crystal & space group & case & theory & remark & IP [eV] \\
\hline
monoclinic TiCl$_3$ & C2/c & 2D sheet, 2 layers & HSE12s & doubtful: this k-mesh is coarse for a metal & 7.57 \\